DFT results

Q: What does r2SCAN on r2SCAN+rVV10 geometries give for a free-standing (100) film of 8 cation layers cut from tetragonal (P42/nmc) HfO2 (indexed on a 3.6 × 3.6 × 5.2 Å cell, with 1 × (O replaced by 2 F) on each face per 37 Å² cell) (remark: not checked against measurements; it may have no barrier to the lower form; only metastable)?
A: The surface energy (mean of both faces, relative to the crystal and free HF and H2O at 0 K) is 0.37 J/m2, the energy relative to the bulk monoclinic (P21/c) phase and free HF and H2O at 0 K is 253.4 meV per cation and the magnitude of the difference between its faces' vacuum levels is 0.64 eV.

Q: What does rev-vdW-DF2 give for the reaction H2* → 2 H* on Ru(0001) precovered with 2.0 tmm per nm² (1.02 nm² cell, tmm: trimethylenemethane) (remark: this method missed its lab check on clean surfaces' barriers)?
A: The activation barrier from the adsorbed reactant is 0.01 eV, the reverse activation barrier from the separately adsorbed products is 0.83 eV, the energy of the transition state relative to the gas-phase reactant is -0.42 eV and the energy of the transition state less that on the clean surface, both relative to the gas is 0.07 eV.